Q: What does DFT (PBEsol) give for Y2Sc2AlN5 [R3m, no. 160] (+2% uniaxial strain along [1-100]) (remark: without LO-TO splitting)?
A: The highest zone-center phonon frequency is 635 cm⁻¹.

Q: What does DFT (r2SCAN) give for Cd4SnTe5 [Immm] (on the lattice of Pb4SnTe5) (remark: without LO-TO splitting)?
A: The highest zone-center phonon frequency is 100 cm⁻¹.

Task: estimate the hybrid DFT (HSE06) result for ThCr2Si2-type LaNi2As2 (-0.75% biaxial strain in the (001) plane) (remark: without LO-TO splitting).
Answer: highest zone-center phonon frequency 241 cm⁻¹

Task: estimate the hybrid DFT (HSE06) result for RhPb2 [I4/mcm, no. 140] (on the lattice of RhSn2) (remark: without LO-TO splitting).
Answer: highest zone-center phonon frequency 237 cm⁻¹

Task: estimate the DFT (r2SCAN) result for AlInGa2S4Se2 [P1, no. 1] (+0.8% uniaxial strain along [010]) (remark: without LO-TO splitting).
Answer: highest zone-center phonon frequency 430 cm⁻¹

Q: What does DFT (PBEsol) give for Hf3Rh6Zn2Ga [Immm] (at 5 GPa) (remark: without LO-TO splitting)?
A: The highest zone-center phonon frequency is 219 cm⁻¹.

Q: What does SevenNet-l3i5 (machine-learned potential) give for SnGe5 [P3m1, no. 156] (remark: without LO-TO splitting)?
A: The highest zone-center phonon frequency is 226 cm⁻¹.

Task: estimate the PET-OMat-S (machine-learned potential) result for Al2SiTe [I-42d, no. 122] (+2.25% shear strain between [001] and [100]) (remark: without LO-TO splitting).
Answer: highest zone-center phonon frequency 457 cm⁻¹